According to r2SCAN meta-GGA, the neutral copper vacancy (VCu) in CuY3O [Cmcm] (calculated in a cell of 30 atoms) has an average outward breathing displacement of the defect's nearest neighbours of -0.013 Å and a maximum change in position of a host atom of 0.057 Å.

According to r2SCAN meta-GGA, the Zn2CuTi3 (1 1 0) surface [P4/mmm] (d_slab = 3.9 Å) has a WF of 3.84 eV.

At the DFT (PBEsol) level, Sr2Ag [I4/mcm] shows a near-Fermi-level density of states (DOS, window half-width ≈ 0.2 eV) of 0.848 states/eV per atom.

At the DFT (PBEsol) level, a silver substitutional on zinc (AgZn) in ZnCu2Sc2 [P4/mbm] (1 of 6 replaced) shows an energy of substitution of 0.04 eV.

According to rVV10, a neutral sulfur-on-tin antisite (SSn) (site 2 of 2) in Sn2Ta2S7Se [P3m1] (vs. pure elements, 48 atoms/cell) has an E_form of 2.38 eV.

According to HSE06 hybrid DFT, Ir3Ba2O9 [I23] has a near-Fermi-level density of states (DOS, window half-width ≈ 0.4 eV) of 0.334 states/eV per atom.

According to HSE06 hybrid DFT, AlPt3 [Pm-3m] has a calculated band gap Eg of 0.00 eV.

According to DFT (PBEsol), the NiIr2La2 (1 0 0) surface [Immm] (d_slab = 8.5 Å) has a WF of 2.88 eV.